Compound & Space group & Functional & Remark & Energy relative to the Pa-3 phase [meV/atom] \\
\hline
stishovite (SiO2) & P42/mnm & r2SCAN+D3(BJ) & doubtful: it includes the strain energy of another functional's geometry & -382.8 \\
ZnO2 (zinc dioxide) & I4_1/amd & TPSS & doubtful: it includes the strain energy of another functional's geometry & 557.0 \\
CO2 (carbon dioxide) & Fm-3m & RPA@r2SCAN & - & 3797 \\
CTe2 (carbon ditelluride) & Cmce & rSCAN & doubtful: it includes the strain energy of another functional's geometry & -4.95 \\